HSE06 run on K4BrCl3 in Imm2 (remark: doubtful: it includes the strain energy of another functional's geometry) finished: KCl–KBr mixing energy (P63/mmc endmembers as reference) = 3.924 meV/atom